Computed values

Formula  Symmetry  System  Method  Mean distance from Rb to its 5 nearest neighbours [Å]
TlRbF2  Pmma  4/4 superlattice  r2SCAN+rVV10  2.728